With r2SCAN with HSE06 band edges, we obtain for Ti on Be's site in wurtzite BeO [P63mc] (remark: a further charge may be stable; this method missed its lab check) a highest stable defect charge state of 2 e and a lowest stable charge state of -4 e.

Calculations on a Ti atom occupying an Y lattice site in rhombohedral yttrium oxyfluoride with r2SCAN with HSE06 band edges (remark: this method missed its lab check) yield a highest stable defect charge state of 1 e and a lowest stable charge state of -1 e.

With DD-RSH-CAM, we obtain for Pd on Zr's site in ZrO2 [Pca21] (remark: the carriers may be the host's own; a charge may not be stable) a highest stable defect charge state of 2 e.

Calculations on interstitial F in beta-Ga2O3 [C2/m] with HSE06 (remark: a lower state may be missing; the guest may have taken a host atom's site; the carriers may be the host's own; a charge may not be stable; this method missed its lab check) yield a highest stable defect charge state of 3 e.